Computed values

S replacing Si at a (101) twin boundary in NiSi (MnP-type), 0.99 solute atoms per nm² | r2SCAN meta-GGA (remark: not checked against measurements; a lower structure may exist) | minimum E_seg with respect to an equivalent bulk NiSi site (negative if bound): -0.32 eV